Simulation summary

(101)-oriented tetragonal Pt<sub>3</sub>Mg<sub>5</sub> surface (space group No. 140), 9.4 Å thick film; DFT-HSE06 (remark: doubtful); density of states within about 0.2 eV of the Fermi energy: 0.341 states/eV per atom
orthorhombic Al<sub>6</sub>GaN<sub>7</sub> (space group No. 44); DFT (LDA); theoretical largest energy gap near the Fermi level: 3.060 eV; theoretical electronic gap between occupied and empty levels: 3.060 eV
monoclinic W<sub>2</sub>InCuO<sub>8</sub> (space group No. 3), neutral W self-interstitial (W<sub>i</sub>), 24-atom simulation cell; DFT (LDA) (remark: doubtful: the moment doesn't fit the electron count, so bands are partly filled on this k-mesh); net spin magnetisation per cell: 1.247 μB; max. atomic spin moment m<sub>s</sub>: 0.753 μB
(11-20)-oriented rhombohedral PtZnLa<sub>2</sub>O<sub>6</sub> surface (space group No. 148), 8.5 Å thick film; SevenNet-0 (machine-learned potential); E<sub>surf</sub>: 0.86 J/m2
(101)-oriented tetragonal Sn<sub>2</sub>Nb surface (space group No. 140), 8.6 Å thick film; DFT (LDA); density of states within about 0.2 eV of the Fermi energy: 0.625 states/eV per atom
(010)-oriented monoclinic OsCs<sub>2</sub>O<sub>2</sub>F<sub>4</sub> surface (space group No. 12), 9.5 Å thick film; DFT-PBEsol; CBM depth below vacuum: 4.19 eV
(010)-oriented monoclinic PtSc<sub>6</sub>Se<sub>5</sub> surface (space group No. 12), 17.2 Å thick film; DFT-r2SCAN; vacuum work function: 3.01 eV
(010)-oriented monoclinic SiGe surface (space group No. 11), 5.9 Å layer with hydrogen surface passivation; DFT-HSE06; ionization potential: 5.05 eV
(110)-oriented orthorhombic Nb<sub>2</sub>CN surface (space group No. 36), 8.2 Å thick film; r2SCAN+SOC; vacuum work function: 2.86 eV
tetragonal Ti<sub>2</sub>ZrHfO<sub>8</sub> (space group No. 82); MACE-MPA-0 (machine-learned potential); formation energy per atom: -3.39 eV/atom
(100)-oriented tetragonal NbTi<sub>2</sub>CN<sub>2</sub> surface (space group No. 107), 4.6 Å thick film; r2SCAN+D3(BJ)-ATM; vacuum work function: 3.48 eV
Ca4Al6O13 (space group I-43m), Cu substituting for Al, 1 in 12; DFT-PBEsol (remark: doubtful); theoretical largest energy gap near the Fermi level: 2.108 eV
triclinic Rb<sub>4</sub>SiO<sub>4</sub> (space group No. 2); DFT-r2SCAN (remark: doubtful); directional harmonic mean hole mass ⟨1/m<sub>h</sub>*⟩⁻¹: 5.041 mₑ
trigonal CuSrNaF<sub>6</sub> (space group No. 149), neutral F vacancy (V<sub>F</sub>), 27-atom simulation cell; GAM; net spin magnetisation per cell: 4.992 μB; max. atomic spin moment m<sub>s</sub>: 1.010 μB
tetragonal AlPt<sub>5</sub>Hf (space group No. 123), neutral Al self-interstitial (Al<sub>i</sub>), 28 atoms per supercell, pure elements as reference; DFT-r2SCAN; formation energy E<sub>f</sub>: -2.19 eV
(110)-oriented orthorhombic GaNi<sub>5</sub>Ir<sub>2</sub> surface (space group No. 69), 4.2 Å thick film; HSE12s; density of states within about 0.2 eV of the Fermi energy: 0.323 states/eV per atom; spin polarisation near the Fermi level: 20.58 %; max. atomic spin moment m<sub>s</sub>: 1.292 μB